DFT results

According to r²SCAN+rVV10, the reaction GaCl3(g) → GaCl2* + Cl* (dissociative adsorption) at the two atoms of one dimer (bare Ge and bare Ge) on otherwise chlorine-terminated Ge(001) 2x1 surface (2.56 nm² surface cell) (remark: this method missed its lab check on barriers; a higher saddle may lie on the way; a lower path may exist; the saddle covers only a later part of the step) has an activation energy relative to the initial point of the path of 0.04 eV, an E_TS − E(separated reactants) of -1.65 eV and a ΔE‡_rev of 0.09 eV.
According to RPBE//r²SCAN+rVV10, the etch step (*Si)3Si(CH3) + HF(g) + HF(g) → (*Si)2SiF(CH3) + *SiH + HF(g) (HF breaking the Si-Si back bond, with a second HF as the proton's relay) on Si(111), with one CH3 on each top Si atom (1.15 nm² cell) (remark: r2SCAN+rVV10 missed its lab check on barriers) has an activation energy E_a with respect to the adsorbed reactant state of 2.77 eV, an energy of the transition state with respect to the infinitely separated reactants of 2.62 eV, a reverse activation energy relative to the adsorbed products of 1.88 eV and an overall energy barrier (largest increase from any state to a subsequent one, including desorption) of 2.77 eV.
At the rev-vdW-DF2//r²SCAN+rVV10 level, the reaction O-H* + HfCl4 → O-HfCl3* + HCl on dried amorphous SiO2, with strained, exposed Si and 1.4 free OH per nm² (1.45 nm² cell) (remark: r2SCAN+rVV10 missed its lab check on barriers; a lower path may exist; one patch of a glass that a learned potential made; the slab has a lower form) shows a reaction barrier from the adsorbed state of 0.79 eV and an energy of the transition state with respect to the separated reactants of -0.21 eV.
At the r²SCAN+rVV10 level, the reaction H2O(g) → OH* + H* (dissociative adsorption; OH goes to the Si atom and H to the Ge atom) at the two atoms of one dimer (bare Si and bare Ge) on bare silicon (001) wafer surface, 2×1 reconstructed (2.36 nm² surface cell) (remark: this method missed its lab check on barriers) shows an energy barrier measured from the adsorbed state of 0.53 eV, an E_TS − E(separated reactants) of -0.42 eV and a ΔE‡_rev of 1.87 eV.
According to HSE06-D3(BJ)//r²SCAN+rVV10, the reaction O-H* + Mo(C6H6)2 → O-Mo(C6H6)(C6H6·H)* on β-Si3N4(0001) with 6.0 OH and 6.0 NH per nm² (1.50 nm² cell) (remark: r2SCAN+rVV10 missed its lab check on barriers; a lower path may exist; the slab has a lower form) has a reaction barrier from the adsorbed state of 1.66 eV.
According to HSE06-D3(BJ)//r²SCAN+rVV10, the reaction O-H* + Ru(EtCp)2 → O-Ru(EtCp)* + EtCpH (Ru(EtCp)2 = bis(ethylcyclopentadienyl)ruthenium) at a full inhibitor layer of aniline (bound by aniline + OH* → C6H6N* + H2O; 4.5 per nm²), less one molecule per cell, on amorphous Al₂O₃ surface bearing 7.2 OH groups per nm² (1.11 nm² supercell) (remark: not checked against measurements; a surface atom is drawn up, over an unknown barrier; crowded by its periodic images; from a constrained structure, not a true saddle; one patch of a glass that a learned potential made; the slab has a lower form) has a reaction barrier from the adsorbed state of 5.06 eV.
According to optB88-vdW//r²SCAN+rVV10, the reaction Al(iBu)3 → Al(iBu)2* + iBu* (Al(iBu)3 = triisobutylaluminium) on pristine Mo(110) (1.54 nm² supercell) (remark: r2SCAN+rVV10 missed its lab check on barriers) has a reaction barrier from the adsorbed state of 0.04 eV and an energy of the transition state with respect to the separated reactants of -2.54 eV.
At the r²SCAN+rVV10 level, the reaction Cu(acac)2 → Cu(acac)* + acac* (dissociative adsorption) on pristine Ru(0001) surface (1.01 nm² surface cell) (remark: this method missed its lab check on barriers; a higher saddle may lie on the way; a lower path may exist; crowded by its periodic images; the saddle covers only a later part of the step; the saddle covers only part of the step) shows an activation energy relative to the initial point of the path of 0.23 eV, an E_TS − E(separated reactants) of -3.39 eV, a ΔE‡_rev of 0.20 eV and an E_a,overall (largest energy increase from any state to a later one) of 0.23 eV.